According to r²SCAN+rVV10, the reaction O-H* + WF6 → O-WF5* + HF (first ligand exchange) on a-SiO2 (4.1 OH/nm²) (in-plane supercell area of 1.45 nm²) (remark: not checked against measurements; one patch of a glass that a learned potential made) has an energy of adsorption of the unreacted species (exothermic taken as negative) of -0.57 eV, a ΔE from infinitely separated reactants to infinitely separated products of 0.14 eV, a ΔE from infinitely separated reactants to infinitely separated products for the best of the sites tested of -0.22 eV, a reaction energy ΔEr before product desorption, referenced to the separated reactants of -0.40 eV and an energy of desorption of the volatile reaction product of 0.54 eV. According to LAK ΔSCF on r²SCAN geometries, a Zn atom (neighbours O at 1.88, 1.89, 2.01 and 2.36 Å; nearest metal In at 3.13 Å) in amorphous InGaZnO4 (cooled at 3 K/ps) (defect-free, quenched sample 3) (remark: not checked against measurements; a learned potential made the glass) has a ΔEB(Zn 2p) with respect to the pristine-film Zn average of 0.16 eV. At the PBEsol ΔSCF on r²SCAN+rVV10 geometries level, a C atom (in C2H5Zn; bonded to 3 H and C) of the adsorbed product of the step O-H* + ZnEt2 → O-ZnEt* + C2H6 on hydroxylated monoclinic HfO2(-111), with 2.3 terminal OH and 2.3 bridging OH per nm² (coverage 0.76 per nm²) (remark: not checked against measurements; the product may have lower forms) shows a core-level C 1s binding-energy shift (relative to C bonded to 3 H and C in gaseous ZnEt2) of -0.97 eV. According to r²SCAN+rVV10, As-site Zn in As2Se3 [C2/m] (at the 4i position with 6 Se nearest neighbours at 2.68 Å on average) has a distance between Zn and its nearest neighbor Se in the -1 charge state of 2.46 Å and an off-center distance of the Zn dopant, charge state -1 of 0.61 Å.